First-principles data

Q: What does HSE06 hybrid DFT give for Hf4NbMoC6 (space group C2/m)?
A: The E_f is -0.8 eV atom⁻¹.

Q: What does DFT-LDA give for In3AlP2As2 (space group Cmm2)?
A: The E_f is -0.3 eV atom⁻¹.

Task: estimate the r2SCAN meta-GGA result for Sc4BiSb3 (space group Cmmm).
Answer: E_f -1.1 eV atom⁻¹

Task: estimate the GGA-PBEsol result for copper chromium diselenide (space group R3m).
Answer: E_f -0.3 eV atom⁻¹

Q: What does AM05 give for Ca3MgCuAg (space group I4/mmm) (remark: doubtful: it includes the strain energy of another functional's geometry)?
A: The E_f is -0.1 eV atom⁻¹.

Q: What does r2SCAN+SOC give for Mo2GeSi3 (space group Cm)?
A: The E_f is -0.4 eV atom⁻¹.

Q: What does MACE-MPA-0 (machine-learned potential) give for Hg2SeTe (space group P3m1)?
A: The E_f is -0.2 eV atom⁻¹.

Task: estimate the PET-OMat-S (machine-learned potential) result for cadmium silicon phosphide chalcopyrite.
Answer: E_f -0.2 eV atom⁻¹
In the lab, CdSiP2 (I-42d) shows a formation enthalpy of -108.8 kJ/mol, or -0.2819 eV/atom.

Q: What does r2SCAN+SOC give for CuTaN2 (space group I41/amd) (remark: doubtful: it includes the strain energy of another functional's geometry)?
A: The E_f is -0.6 eV atom⁻¹.

Q: What does HSE06 hybrid DFT give for Rb2AsPS4 (space group P1)?
A: The E_f is -0.7 eV atom⁻¹.

Q: What does HSE06+D3(BJ) give for NbWMo2Se8 (space group Pmm2)?
A: The E_f is -0.8 eV atom⁻¹.

Task: estimate the r2SCAN meta-GGA result for strontium orthostannate (space group Cmce).
Answer: E_f -2.6 eV atom⁻¹